First-principles data

We ran HSE06 on the Y-F pair (Y_Hf–F_O) in polar orthorhombic HfO2 (Pca21) (charge -1, spin 1/2, on the O site with 3 Hf at a mean 2.10 Å, about C1 symmetry, nucleus: Hf with 7 O at 2.06 to 2.25 Å, 3.15 Å from the atom with the most spin) (remark: hardly checked against measurements for such a metal; this charge is never the stable one; the electron may be partly the host's own; the orbital term is left out, and may be large; the isotropic part lacks core polarization) and found that its hafnium-177 hyperfine interaction tensor eigenvalue closest to zero is -9.13 MHz, its ¹⁷⁷Hf A-tensor eigenvalue of intermediate magnitude is -13.6 MHz and its largest-magnitude principal value of the ¹⁷⁷Hf hyperfine tensor is 13.7 MHz.